Computed values

Within rigid-ion Morse (force field), CaGeO3 wollastonite (space group P-1) (+0.8% biaxial strain in the (001) plane) is found to have a strain energy per atom of 0.886 meV/atom and an average in-plane stress (tensile positive) of 1.245 GPa.
Within r²SCAN, LaZnAl (space group P63mc) (+2.25% shear strain between [11-20] and [1-100]) is found to have a strain energy per atom of 1.663 meV/atom and a τ_shear of 0.973 GPa.
TiIr2Ga (space group I4/mmm) (-3% uniaxial strain along [001], other dimensions held) was studied in PET-OMat-S (machine-learned potential), where its strain energy per atom equals 12.70 meV/atom and its tension-positive uniaxial stress equals -9.559 GPa.
HgGaCl4 (mercury gallium chloride) (space group P-1) (+2.4% uniaxial strain along [100], other dimensions held) was studied in LDA, where its strain energy per atom equals 1.564 meV/atom and its tension-positive uniaxial stress equals 0.835 GPa.
WInO4 (tungsten indium oxide) (space group P-3m1) (-3% biaxial strain in the (10-10) plane, other dimensions held) was studied in GGA-PBEsol, where its strain energy per atom equals 10.66 meV/atom and its average in-plane stress (tensile positive) equals -3.010 GPa.
Sn3Zr2SSe9 (space group P3m1) (-1.5% uniaxial strain along [11-20]) was studied in rev-vdW-DF2, where its strain energy per atom equals 1.846 meV/atom and its tension-positive uniaxial stress equals -1.533 GPa.
Within LDA, Ba2SrWO6 (barium strontium tungsten oxide) (space group C2/m) (+1.5% biaxial strain in the (010) plane) is found to have a strain energy per atom of 4.659 meV/atom and an average in-plane stress (tensile positive) of 3.188 GPa.
Within MACE-MPA-0 (machine-learned potential), TiNbSi4 (space group F222) (-3.6% uniaxial strain along [010]) is found to have a strain energy per atom of 18.01 meV/atom and a tension-positive uniaxial stress of -11.20 GPa.
vacancy-ordered double perovskite Cs2PtCl6 (space group Fm-3m) (+0.8% uniaxial strain along [110]) was studied in PET-MAD-S 1.6 (machine-learned potential), where its strain energy per atom equals 0.089 meV/atom and its tension-positive uniaxial stress equals 0.126 GPa.
Within MACE-MPA-0 (machine-learned potential), Pt3Ni4Ge4 (space group P3m1) (+1.6% uniaxial strain along [0001]) is found to have a strain energy per atom of 0.852 meV/atom and a tension-positive uniaxial stress of 1.172 GPa.
V4CrMn (space group P4/mmm) (+1.2% biaxial strain in the (100) plane) was studied in r²SCAN (remark: doubtful), where its strain energy per atom equals 4.529 meV/atom.
Within EAM (force field), intermetallic Ta2Co (space group I4/mcm) (+1.5% uniaxial strain along [110]) is found to have a strain energy per atom of 2.227 meV/atom and a tension-positive uniaxial stress of 3.074 GPa.
Fe2Sb3 (iron antimonide) (space group R-3c) (-0.75% biaxial strain in the (0001) plane) was studied in rVV10 (remark: doubtful), where its strain energy per atom equals 0.882 meV/atom and its average in-plane stress (tensile positive) equals -0.958 GPa.
Within MACE-MPA-0 (machine-learned potential), Sr3V2O8 (strontium vanadium oxide) (space group R-3m) (-1.5% uniaxial strain along [1-100]) is found to have a strain energy per atom of 0.776 meV/atom and a tension-positive uniaxial stress of -1.144 GPa.
BaSi7P10 (space group P1) (+1.6% biaxial strain in the (001) plane) was studied in GGA-PBEsol, where its strain energy per atom equals 4.113 meV/atom and its average in-plane stress (tensile positive) equals 2.060 GPa.
SnGe4Si7 (space group Cm) (-2% biaxial strain in the (010) plane) was studied in r²SCAN, where its strain energy per atom equals 11.30 meV/atom and its average in-plane stress (tensile positive) equals -4.171 GPa.